[PBEsol] intermetallic Zr₃Pd (space group Pm3̄n, No. 223): Poisson's ratio (Hill average) = 0.392, longitudinal speed of sound in a polycrystal = 4.540 km/s, transverse speed of sound in a polycrystal = 1.917 km/s, elastic Debye temperature = 238.7 K
[PBEsol] intermetallic V₂Cu₃Pd₃ (space group C222, No. 21) (remark: not the ground state): Poisson's ratio (Hill average) = 0.324, longitudinal speed of sound in a polycrystal = 5.550 km/s, transverse speed of sound in a polycrystal = 2.834 km/s, elastic Debye temperature = 402.2 K